Computed values

HSE06 gives hafnium substituting for yttrium (Hf_Y) (site 1 of 2) in YPtAs [#194] (site fraction 1/12) (remark: doubtful) a substitutional energy of 1.88 eV.
PBEsol predicts that a neutral O vacancy (next to 1 Al and 1 Hf) in Sr3HfAl2O9 [P-3m1] (45-atom cell, from the pure elements) (remark: doubtful: the cell isn't fully relaxed) has an E_f of 0.23 eV.
LDA predicts that Ca2Au4AgGa3 [#115] has an electronic density of states near the Fermi level (within about 0.4 eV) of 0.400 states/eV per atom.
PBEsol gives VSnO4 [#109] a cell volume per atom of 10.9 Å³ per atom.
r2SCAN gives scandium substituting for titanium (Sc_Ti) (site 2 of 2) in Ti2WMoC3 [#1] (site fraction 1/8) a substitutional energy of 0.58 eV.
HSE06 gives WPd3 [Pmmn] an electronic density of states near the Fermi level (within about 0.2 eV) of 0.478 states/eV per atom.
SCAN gives lead substituting for aluminum (Pb_Al) in La2PtAl3 [#166] (site fraction 1/12) an electronic density of states near the Fermi level (within about 0.4 eV) of 0.544 states/eV per atom.
LDA gives the (10-10) facet of TiCoGe [#186] (3.4 Å thick film) an electronic density of states near the Fermi level (within about 0.2 eV) of 1.528 states/eV per atom, a spin polarization P close to the Fermi level of -18.01 % and a largest local spin magnetic moment μ_spin of 1.030 Bohr magnetons.
PET-OMAD-S (machine-learned potential) gives Cd3Hg2SeTe4 [#160] (remark: without LO-TO splitting) a top zone-centre optical mode of 164 cm^-1.
r2SCAN gives Ti3Si4C7 [#160] a ΔHf of -0.27 eV atom⁻¹.
OFR2 gives CaPtPdGa5 [#44] (remark: doubtful: it includes the strain energy of another functional's geometry) a ΔHf of -0.57 eV atom⁻¹.
rev-vdW-DF2 gives the neutral germanium vacancy (V_Ge) in ZrWGe [#62] (supercell of 24 atoms) an electronic density of states near the Fermi level (within about 0.4 eV) of 0.482 states/eV per atom.
r2SCAN predicts that a neutral Ni vacancy in NiAu7 [Fm-3m] (32-atom cell) has a mean outward relaxation of the nearest neighbours around the defect of 0.007 Å and a largest displacement of a host atom of 0.007 Å.
r2SCAN predicts that a neutral Fe vacancy (8-fold site) in FeCoAl [P3m1] (36-atom cell) has an electronic density of states near the Fermi level (within about 0.4 eV) of 0.523 states/eV per atom, a spin polarization P close to the Fermi level of -32.13 % and a largest local spin magnetic moment μ_spin of 2.964 Bohr magnetons.
EAM (force field) predicts that PdAuAg [#5] has a polycrystalline shear modulus in the Voigt-Reuss-Hill approximation of 37.92 GPa, a Young's modulus E in the Hill approximation of 105.3 GPa, a Poisson's ratio (Voigt–Reuss–Hill average) of 0.388, a longitudinal sound speed in the polycrystalline material of 3.824 km/s, a polycrystalline shear wave velocity of 1.635 km/s and a Debye temperature from elastic constants of 218.1 K.
r²SCAN-L gives BaCo2Si2 [#139] (remark: doubtful: it includes the strain energy of another functional's geometry) a ΔHf of -0.45 eV atom⁻¹.
r2SCAN predicts that CdGaNO [#29] has a ΔHf of -0.93 eV atom⁻¹.
LDA gives a neutral Ir vacancy in SrCa2Ir [Cmcm] (24-atom cell, from the pure elements) (remark: doubtful: it includes the strain energy of another functional's geometry) an E_f of 0.87 eV.
LDA predicts that the neutral chromium vacancy (Vac_Cr) in VCrMnSi [#216] (supercell of 32 atoms) has an electronic density of states near the Fermi level (within about 0.4 eV) of 0.992 states/eV per atom, a spin polarization P close to the Fermi level of -13.35 %, a cell spin magnetic moment of 9.087 Bohr magnetons and a largest local spin magnetic moment μ_spin of 1.011 Bohr magnetons.
r2SCAN gives tin substituting for gallium (Sn_Ga) (site 4 of 6) in Ga6N3As2Sb [#8] (site fraction 1/18) an electronic density of states near the Fermi level (within about 0.4 eV) of 0.050 states/eV per atom.
vdW-DF-cx predicts that a (010)-oriented film of MgTiAu4 (~9 Å slab cut parallel to the {001} planes of the tetragonal parent structure) has an electronic density of states near the Fermi level (within about 0.2 eV) of 0.831 states/eV per atom.
r2SCAN predicts that Zn2SiF8 [#12] has a cell volume per atom of 10.8 Å³ per atom.
PBEsol predicts that YPtAg2 [#139] has a ΔHf of -0.58 eV atom⁻¹.
PBEsol gives the neutral gallium vacancy (V_Ga) (site 2 of 3) in Ga5AlN6 [#25] (48-atom supercell, elemental reference states) an E_f of 7.56 eV.
HSE06 predicts that the (11-20) facet of InMnGaF6 [#149] (5.4 Å thick film) has a mean nearest-neighbour distance of 1.916 Å, a film thickness (nucleus to nucleus) of 6.025 Å and a shortest nearest-neighbor distance of 1.805 Å.
r2SCAN predicts that the (100) facet of Pd3Se2 [#63] (7.1 Å thick film) has a surface energy γ of 0.61 J/m2.
WC gives PbO2 [#62] an electronic density of states near the Fermi level (within about 0.4 eV) of 0.596 states/eV per atom.
r2SCAN predicts that phosphorus substituting for nitrogen (P_N) (next to 1 Ga, 2 Ge and 1 Zn) in Zn3Ga2Ge3N8 [#81] (site fraction 1/16) has an a-axis lattice constant of 4.597 Å, a unit-cell edge length c of 8.954 Å, an average bond length at the dopant site (4 nearest neighbors) of 2.211 Å and a relative variation of the volume per atom of 4.014 %.
PBEsol gives Ti2Au2C [#166] a softest optical mode frequency at q = 0 (negative if unstable) of 55.26 cm^-1.
M06 predicts that a neutral zinc-on-tellurium antisite defect (Zn_Te) (next to 3 Mg and 1 Zn) in MgZn2SeTe2 [#156] (supercell of 24 atoms) (remark: doubtful) has a calculated maximum gap around the Fermi energy of 1.008 eV and a calculated gap between the highest occupied and lowest unoccupied levels of 1.008 eV.
MACE-MPA-0 (machine-learned potential) gives the (110) facet of NbPtSi [#62] (6.6 Å thick film) a surface energy γ of 2.03 J/m2.
SOGGA11 gives Ag substituting for Ge (site 2 of 2) in HfGe3O8 [P2/m] (1 in 12) a cell spin magnetic moment of 1 Bohr magnetons and a largest local spin magnetic moment μ_spin of 0.346 Bohr magnetons.